Calculated properties

Formula & Symmetry & Method & Remark & Formation energy [eV per atom] \\
\hline
Al3B5N8 & Pmm2, no. 25 & DFT (PBEsol) & doubtful: it includes the strain energy of another functional's geometry & -0.88 \\